First-principles data

Formula  Symmetry  System  Functional  Remark  Vacuum work function [eV]
Rh8Cu(110) surface  I4/mmm  5.6 Å thick layer  PBEsol  -  5.12
TaIr8(100) surface  I4/mmm  8.2 Å thick layer  BLYP  -  4.14
RhNi3Se8  P-3m1  sheet, 1 layer  r2SCAN+D3(BJ)  -  5.52
PdAu2Sn2Sb2  C2/m  (110) surface, 11.8 Å film  r2SCAN+SOC  -  4.52
Mg2NiGa3(010) surface  Cmcm  12.7 Å thick layer  LDA  -  4.00
Ru2Si(010) surface  Pnma  4.0 Å thick layer  PBEsol  -  4.82
Sc2Mn2Ga2C  C2/m  (100) surface, 8.7 Å film  HSE06  doubtful  3.96
HfPdCu  -  (110) slab, ca. 7 Å thick, outermost copper exchanged for zinc  HSE06  -  4.55
Au2ZnGa2(0001) surface  P-3m1  15.8 Å thick layer  TASK  doubtful: the k-mesh, or the interpolation on it, may be too coarse  4.41
BaRuP  P4/nmm  (101) surface, 3.7 Å film  optB88-vdW  -  3.65
CoNi(0001) surface  R-3m  8.0 Å thick layer  PBEsol  -  5.10
CsRh2As2(101) surface  I4/mmm  7.7 Å thick layer  vdW-DF  -  3.60
SrCo2GeN(100) surface  Cmcm  7.8 Å thick layer  r2SCAN  -  3.64
Co3Pt3Ni2(100) surface  Immm  9.1 Å thick layer  LDA  -  5.00
Mg5Ni  P4/mmm  (110) surface, 4.4 Å film  r2SCAN+rVV10  -  3.56
Ta4SiSe8  F-43m  (001) surface, 15.5 Å film  r2SCAN  -  4.11
SrMnSi  -  (100) film, about 10 Å thick (on the ordered crystal's own axes), with La for the outermost Sr  HSE06  doubtful  2.97
Heusler GdCu2In(110) surface  -  9.3 Å thick layer  HSE06  -  3.44
Ta4Ga2N(100) surface  Pbam  10.8 Å thick layer  r2SCAN  -  4.40
SrMg2Pt(001) surface  Cmcm  16.2 Å thick layer  vdW-DF-C09  -  2.57
ThFe2Ge2(101) surface  I4/mmm  3.8 Å thick layer  PBEsol  -  4.61
Pt3Cu2(10-10) surface  P-3m1  9.4 Å thick layer  PBEsol  -  5.18
ScNi3Ga2  P63/mmc  (10-10) surface, 7.0 Å film  r2SCAN  -  4.57
Mg5Zn4(100) surface  I4/mmm  17.5 Å thick layer  r2SCAN+D3(BJ)-ATM  -  3.64